Simulation summary

1. amorphous InGaZnO4 (cooled at 3 K/ps), O atom (bonded to 1 In, 1 Ga and 1 Zn; 3.23 Å from the defect) at interstitial H (charge -1; as H on metal; nearest metals Ga at 1.7 Å, Zn at 1.9 Å, Ga at 2.4 Å, Ga at 2.6 Å and Ga at 3.2 Å): HSE06 on r²SCAN geometries (remark: such values missed their lab check; a learned potential made the glass; usually not the lowest form at this charge) electric quadrupole coupling constant C_Q of the O-17 nucleus 5.83 MHz
2. Σ5 (310)[001] symmetric tilt GB in CsCl-type RuAl with Mo on Ru sites, boundary loaded with 1.18 solute atoms per nm²: RPBE (remark: not checked against measurements) lowest segregation energy relative to the same kind of site in bulk RuAl (negative if bound) -1.13 eV
3. two-atom system of uncharged S and Ar in free space, spin treatment: unrestricted, state: lowest found: scalar-relativistic CCSD(T) (remark: less sure, as one determinant describes the pair poorly; unlike r2SCAN's) N↑ − N↓ at 0.15 Å separation 0.00, N↑ − N↓ at 0.2 Å separation 0.00, N↑ − N↓ at 0.25 Å separation 0.00
4. a single Ru adatom on Mo(110) with Pb in a quarter of its top layer: r²SCAN+rVV10 (remark: this method missed its lab check on metal adatoms; the added element's arrangement is assumed; one such structure, met by chance) adsorption energy referenced to the free atom, for the incorporated or reconstructed state -6.703 eV
5. MeOH adsorbed on hydroxylated wurtzite ZnO(0001), with 5.6 bridging OH per nm², molecular adsorption, coverage 0.92 nm⁻²: HSE06-D3//r²SCAN+rVV10 (remark: not checked against measurements; the slab has an unscreened polarization field; a bond of the surface opens) binding energy to the surface (negative if bound) -1.33 eV
6. 12-cation-layer α-Al2O3(10-10) slab (corundum, R-3c) in vacuum, indexed with a = 4.8 Å, b = 4.8 Å, c = 13.0 Å, coverage of 2 H2O per 62 Å² on each surface: PBEsol on r²SCAN+rVV10 geometries (remark: the same calculation in r2SCAN+rVV10 missed its lab check) surface energy (mean of both faces, relative to the crystal and free H2O at 0 K) 1.2 J m⁻², adsorption energy per H2O relative to the bare film (negative if favorable) -2.076 eV
7. amorphous indium gallium zinc oxide with an atomic ratio of In:Ga:Zn = 5:1:6, O atom (neighbours Ga at 1.92 Å (which has 5 O), In at 2.25 Å (5 O), In at 2.27 Å (5 O), In at 2.43 Å (6 O), In at 2.51 Å (6 O); 2.55 Å from the defect) at interstitial H (charge -1; as H on metal; nearest metals In at 2.1 Å, In at 2.2 Å, In at 2.2 Å, In at 2.9 Å and Zn at 2.9 Å): r²SCAN (remark: not checked against measurements; a learned potential made the glass; usually not the lowest form at this charge; without the cell's charged background, about 0.2 eV higher per unit of positive charge; with the core hole its sign may differ) initial-state O 1s binding energy relative to the average for oxygen in the defect-free film -0.21 eV, O 1s binding energy shift without final-state effects, relative to the same atom in the absence of the defect -0.29 eV
8. electron-impact cracking of CrOF3 gas to CrF3⁺ + O + 2e⁻: B2GP-PLYP-D3(BJ)//ωB97X-D3(BJ) (remark: not checked against measurements; spin-contaminated) thermodynamic energy threshold E_thr at 0 K 14.35 eV
9. gas-phase ion-pair dissociation e⁻ + CH3CHFCH3 → CH3CHFCH2⁺ (rearranged) + H⁻ + e⁻, parent molecule: 2-fluoropropane: PBE0-D3(BJ)//ωB97X-D3(BJ) (remark: not checked against measurements) thermodynamic energy threshold E_thr at 0 K 10.45 eV
10. beta-silicon carbide, Ir at the Si position (Ir_Si), most favourable atomic arrangement for each defect charge: DD-r²SCAN (remark: not checked against measurements) lowest principal elastic dipole moment at charge 0 (positive sign: defect expands the lattice) 7.1 eV, P2 (q = 0), elastic dipole tensor eigenvalue with P1 ≤ P2 ≤ P3 (positive for expansion) 7.1 eV, largest principal value of the elastic dipole tensor in charge state 0 (positive for lattice expansion) 12.1 eV
11. fcc Cu(111)/Cu(111) interface with 12 × 10¹⁴ F atoms/cm² between the two sides, bottom-up layer sequence, 0° between close-packed rows, leads aligned with one another: RPBE (remark: the same calculation in r2SCAN missed its lab check; an idealized interface) work of separation for the easiest cleavage plane 0.22 J m⁻²
12. Ti-site-substituted BaTiO3 in the perovskite structure (6 Hf per 8 f.u.), SQS, no configurational averaging, zero stress, space group: P4mm: r²SCAN+rVV10 (remark: not checked against measurements) mean barium–ligand distance 2.918 Å, length of the shortest bond to any barium atom 2.868 Å, effective coordination number of Ba 11.9, largest barium shift from the ideal position 0.06 Å, mean hafnium–ligand distance 2.077 Å, length of the shortest bond to any hafnium atom 2.049 Å